Simulation summary

[PBEsol] wurtzite cadmium sulfide, (0001)-plane biaxial strain: -0.75% (remark: doubtful): mean electronic relative permittivity = 6.410, long-wavelength refractive index (mean over directions) = 2.532; vs observed: unstrained CdS (P63mc): refractive index 2.5 (average index); unstrained CdS (hexagonal, P63mc): electronic permittivity 5.3 (298 K)
[PBE+D3(BJ)] potassium niobate (KNbO3) (P4mm), (001)-plane biaxial strain: -2.4% (remark: doubtful: it relaxed to a cell whose proportions differ from the given one's by over 8%): static permittivity = 63.7; vs observed: unstrained KNbO3 (perovskite, Amm2): static permittivity 700 (298 K)